Compound	Space group	Case	Method	Voronoi spin population of the atom [electrons]
4H-SiC	P63mc	Be on Si's site next to Ti on Si's site, 4H polytype, charge 0, spin 1, on the hexagonal site of Si and the quasi-cubic site of Si, about Cs symmetry, nucleus: Ti with 4 C at 1.99 to 2.06 Å, part of the defect, 4.33 Å from the atom with the most spin	PBEsol on HSE06 geometries	0.098
monoclinic hafnia	P2₁/c	Ba–Cu complex (Ba_{Hf}–Cuᵢ), charge 0, spin 1/2, about C1 symmetry, nucleus: Ba with 7 O at 2.35 to 2.62 Å, part of the defect, 3.13 Å from the atom with the most spin	r²SCAN on HSE06 geometries	-0.001